Calculated properties

crystal	case	theory	remark	result
a-HfO<sub>2</sub> with an OH site density of 6.7 sites/nm²	MoO2Cl2 adsorbed on a full inhibitor layer of butylphosphonic acid (bound by BuPO3H2 + OH* → PC4H10O3* + H2O; 3.3 per nm²), less one molecule per cell,, 1.19 nm² supercell	r2SCAN+rVV10	one patch of a glass that a learned potential made	shortest Cl–H distance between the molecule and an inhibitor (Cl in the molecule, H in the inhibitor) 2.14 Å; shortest molybdenum–oxygen distance, from the molecule to the surface 2.49 Å; shortest Mo–O distance between the molecule and an inhibitor (Mo in the molecule, O in the inhibitor) 2.18 Å; height of the precursor Mo atom above the topmost heavy atom of the undisturbed layer -2.3 Å; net Bader charge on the adsorbed molecule -0.11 e
bare TiN(100) surface	MoCl5 adsorbed on a full inhibitor layer of butanal (bound by butanal → C4H7O* + ½ H2; 5.6 per nm²), less one molecule per cell,, 1.78 nm² supercell	r2SCAN+rVV10	its electronic state is in doubt; the adsorbed precursor is ionized, so this holds only at about one per cell	shortest Cl–H distance between the molecule and an inhibitor (Cl in the molecule, H in the inhibitor) 2.61 Å; height of the precursor Mo atom above the topmost heavy atom of the undisturbed layer 0.2 Å; net Bader charge on the adsorbed molecule -0.80 e